Simulation summary

Q: What does LDA give for Ag₂Cu₃AuSn₂ (#6) (-1% biaxial strain in the (001) plane)?
A: The DOS near EF (about ±0.2 eV) is 0.264 states/eV per atom, the E_strain is 1.284 meV/atom and the average in-plane normal stress (+ tensile, − compressive) is -1.226 GPa.

Task: estimate the revPBE result for MnPtNi6 (P4/mmm) (remark: doubtful: it includes the strain energy of another functional's geometry).
Answer: enthalpy of formation -0.09 eV/atom

Task: estimate the GGA-PBEsol result for AgCu6In5 (P3m1).
Answer: DOS near EF (about ±0.4 eV) 0.347 states/eV per atom

Task: estimate the GGA-PBE result for Li2ZrWO6 (R3).
Answer: volume per atom 11.1 A^3/atom

Q: What does HSE06@PBE give for In₂O₃ (#167) (at 15 GPa)?
A: The theoretical electronic band gap is 3.20 eV.
In experiments on In2O3 (corundum (α), R-3c) at ambient pressure, the optical gap is 3.7 eV.

Q: What does GGA-PBEsol give for TlIn₂P₃ (#156) (+1.5% uniaxial strain along [1-100])?
A: The a is 4.229 Å, the c lattice constant is 10.23 Å, the ρ is 5.582 g/cm^3, the mean nearest-neighbour distance is 2.557 Å, the smallest first-neighbour distance of phosphorus is 2.544 Å and the maximum first-shell P–neighbour separation r_max is 2.601 Å.

Task: estimate the PET-OMAD-S (machine-learned potential) result for ordered Ba₀.₅Sr₀.₅TiO₃ (#99) (+1% biaxial strain in the (110) plane).
Answer: volume per atom 12.4 A^3/atom

Task: estimate the SevenNet-0 (machine-learned potential) result for CoNiAl₂ (#123) (-3.6% biaxial strain in the (110) plane).
Answer: E_strain 11.56 meV/atom and average in-plane normal stress (+ tensile, − compressive) -4.207 GPa

Q: What does revTPSS give for a sheet of Ga2SeS (-1% uniaxial strain along a shortest lattice vector) (remark: doubtful)?
A: The directional harmonic mean hole mass ⟨1/mh*⟩⁻¹ is 2.683 m_e.

Q: What does LDA give for PbSn4Te5 (I4/mmm) (+1% biaxial strain in the (100) plane)?
A: The E_strain is 1.949 meV/atom and the average in-plane normal stress (+ tensile, − compressive) is 0.970 GPa.

Task: estimate the optB88-vdW result for ZnTe (P6422).
Answer: theoretical electronic band gap 0.23 eV
In the lab, ZnTe (cubic, F-43m) shows a band gap of 2.2 eV (298 K).

Task: estimate the optB86b-vdW result for NaTiNBr (#160).
Answer: volume per atom 16.1 A^3/atom